First-principles data

RPBE gives W solute at a Σ17 [001](410) symmetric tilt GB in fcc Cu (one solute per 0.79 nm² of boundary area) (remark: the same calculation in r2SCAN missed its lab check) an E_seg at the most favorable segregation site, relative to a substitutional site in bulk Cu (negative if bound) of -0.39 eV.